{"compound": "gas-phase reaction CoI2 → CoI + I", "method": "PBE0-D3(BJ)", "remark": "spin-orbit coupling is treated only roughly", "Co-I distance to the leaving ligand in the reactant [Å]": 2.408, "total Wiberg-Mayer bond order to the leaving ligand": 0.79, "relaxed force constant of the bond that breaks [N/m]": 177, "Bader charge on the leaving ligand in the reactant [e]": -0.43, "electronic dissociation energy to unrelaxed fragments [kJ/mol]": 319}